First-principles data

At the optB88-vdW//r2SCAN+rVV10 level, MoCl5 adsorbed on a full inhibitor layer of 3-hexyne (bound by hexyne + H* → C6H11*; 2.5 per nm²), less one molecule per cell, on a-HfO2 with a surface OH coverage of 6.7 per nm² (1.19 nm² surface unit cell) (remark: not checked against measurements; one patch of a glass that a learned potential made) shows an adsorption energy for molecular (undissociated) adsorption, negative if favourable of -1.49 eV.

According to rev-vdW-DF2, the dissociation of adsorbed CF4 into adsorbed CF3 and F on Cu(111) has a transition-state F–C bond length for the bond being broken of 2.14 Å, a magnitude of the TS imaginary frequency with the slab atoms held fixed of 216 1/cm, a transition-state net Bader charge of the adsorbate of -0.53 e and a ΔE_ZPE‡ for the forward reaction of -0.10 eV.

According to rev-vdW-DF2, the reaction Ru(EtCp)2* → Ru(cyclo[C(CHCH3)CHCHCHCH])(EtCp)* + H* on Ru(0001) precovered with 5.0 O per nm² (1.59 nm² cell) (remark: this method missed its lab check on clean surfaces' barriers; the barrier may be too high, as the path starts above the reactants' lowest state; any barrier to entering the layer is left out) has an apparent activation barrier, referenced to the gas-phase reactant of -0.78 eV.

According to binary-encounter-Bethe (BEB) theory on Hartree-Fock orbitals with an ωB97M-V threshold, gaseous Sn(OH)4 (name: tetrahydroxotin) (remark: not checked against measurements) has a total ionisation cross section σ_ion for 100 eV electrons of 9.72 Å², a total ionisation cross section σ_ion for 200 eV electrons of 8.33 Å², a total ionisation cross section σ_ion for 500 eV electrons of 5.19 Å² and a total ionisation cross section σ_ion for 1000 eV electrons of 3.22 Å².

At the r2SCAN meta-GGA level, an O atom (bonded to 1 Ga and 2 Zn; 1.49 Å from the defect) at interstitial H (charge -1; as a hydroxyl; nearest metals Ga at 2.4 Å, Zn at 2.5 Å, In at 2.6 Å, Zn at 2.7 Å and Ga at 3.1 Å) in amorphous In-Ga-Zn-O (In:Ga:Zn = 2:1:1) (remark: not checked against measurements; a learned potential made the glass; metals trap two of the electrons, and in HSE06 such forms are almost never as stable as charge +1; includes a lasting rearrangement of the glass; without the cell's charged background, about 0.2 eV higher per unit of positive charge; with the core hole its sign may differ) shows an initial-state O 1s binding energy relative to the average for oxygen in the defect-free film of 0.13 eV and an O 1s binding energy shift without final-state effects, relative to the same atom in the absence of the defect of 0.35 eV.

At the ωB97M-V/SMD//B3LYP-D4 with no outer waters level, [WO2(C2H3O2)2(OH)2]2− in water (distorted octahedral, singlet, ligand bound by 2 carboxyl O; ligand, in any protonation state: acetate) shows a highest occupied molecular orbital (HOMO) energy of -9.881 eV, an E_LUMO (possibly a diffuse state) of 0.954 eV, a solvation free energy (continuum model) of -787.2 kJ/mol and a μ about the COM of 1.72 D.

At the RPBE on rescaled r2SCAN geometries level, F trapped at a vacancy of Al in TiAl3 in I4/mmm (the lowest of the inequivalent Al sites, F next to 2 Ti and 2 Al) (remark: not checked against measurements) shows an interstitial F–vacancy binding energy without zero-point correction (positive = attractive) of 1.72 eV and a F–vacancy binding energy (relative to interstitial F, positive for attraction, with r2SCAN ZPE correction) of 1.74 eV.

According to LC-ωPBE-D3(BJ)/SMD//B3LYP-D4, Ga-P bond oxidation by H2O2 + H3O⁺ (aqueous, Ga(OH)2(H2O)-PH2 cluster as a model for GaP) (+3 explicit H2O, [preassociated etchant] = 1 M, stepwise oxidation) (remark: this method missed its lab check; includes the metal's uptake of water; the metal may hold too few waters) has a Gibbs energy of the third intermediate relative to the separated reactants (with the bond whole and a new group other than water on the metal after the oxidant has split, 25 °C) of -371.7 kJ/mol, a Gibbs free energy of the fourth transition state (2 H transfers) relative to the separated reactants at 25 °C of -355.1 kJ/mol, a Gibbs energy of the fourth intermediate relative to the separated reactants (with the bond whole and a new group other than water on the metal after the oxidant has split, 25 °C) of -363.8 kJ/mol, a Gibbs energy change from the separated reactants to the fifth transition state (Ga–P bond rupture) at 25 °C of -350.0 kJ/mol and a Gibbs free energy of the product complex relative to the separated reactants at 25 °C of -390.1 kJ/mol.

According to r2SCAN+rVV10, polar o-ZrO2 with 3.12% of the cations replaced by Mn and 1.56% of the O sites left vacant as compensation (unstressed, one Zr31MnO63 SQS, uniform polarization inversion, polar → tetragonal → reversed polar) has a volume per cation site (TS) of 33.92 Å³ and a calculated bandgap energy (at the transition state) of 2.33 eV.

At the transition-state theory on rev-vdW-DF2//r2SCAN+rVV10 level, the reaction [C4H9S]* + Ru(EtCp)2 → EtCp* + [C4H9S]Ru(EtCp) (Ru(EtCp)2 = bis(ethylcyclopentadienyl)ruthenium) at a full inhibitor layer of butanethiol (bound by BuSH + OH* → C4H9S* + H2O; 5.6 per nm²) on Cu2O(100) with bridging OH at an areal density of 5.6/nm², standing in for copper's native oxide (1.43 nm² surface unit cell, gas-phase pressure of 10 Pa) (remark: not checked against measurements; a surface atom is drawn up, over an unknown barrier; an inhibitor lifts off the surface, over an unknown barrier; from a constrained structure, not a true saddle; with estimated vibrations) shows a log10 of the reactive sticking coefficient at 250 °C of -59.0.

According to HSE06 hybrid DFT, single missing O atom in a stack of monoclinic ZrO2(010) between two TiN(001) electrodes with 5.5 further O atoms per nm² (interface #2, 4.6 Å from the electrode's outermost atomic layer, in the monoclinic phase of ZrO2, CN = 4 (Zr), 9.2×10¹³/cm²) (remark: one site in one model; only metastable here) has a stable charge state for E_F at the electrode Fermi level of 1 e, a ΔN_Bader of the electrode due to the defect (positive for electrons gained) of 0.39 and a shortest cross-vacancy Zr-Zr distance of 3.44 Å.

At the HSE06 on r2SCAN geometries level, an In atom (bonded to 5 O at 2.02 to 2.37 Å) in amorphous InGaZnO4 generated with a cooling rate of 270 K/ps (quenched sample no. 8, free of defects) (remark: such values missed their lab check, which had only other elements; a learned potential made the glass) shows a C_Q (e²qQ/h) of ¹¹⁵In of -165 MHz.

According to rev-vdW-DF2, the reaction RhCl(CO)2* → RhCl(CO)* + CO* on Rh(111) precovered with 6.0 Cl per nm² (1.01 nm² cell) (remark: this method missed its lab check on clean surfaces' barriers; any barrier to entering the layer is left out) has an apparent activation barrier, referenced to the gas-phase reactant of -1.82 eV.

At the r2SCAN-D4//ωB97X-D3(BJ) level, the gas-phase dipolar dissociation e⁻ + HfO → Hf⁺ + O⁻ + e⁻ (remark: not checked against measurements; includes a large, rough spin-orbit shift; an atom's spin-orbit lowering may be too small) shows a minimum energy thermochemically required for the reaction at 0 K of 13.29 eV.

According to r2SCAN+rVV10, single Y atom on suspended single-layer 1H-MoS2 with one V_S in the top face (adsorbed state for incidence from below) has a net atomic charge of Y from Bader analysis of 1.75 e, a m_Hirshfeld(Y) of 0.25 μB, a M_tot of 1 μB, a r_min(Y–S) of 2.44 Å and a r_min(Y–Mo) of 3.45 Å.

At the CCSD(T)//ωB97X-D3(BJ) level, the gas-phase ion-pair dissociation e⁻ + VBr2 → VBr⁺ + Br⁻ + e⁻ (remark: not checked against measurements) shows a minimum energy thermochemically required for the reaction at 0 K of 8.36 eV.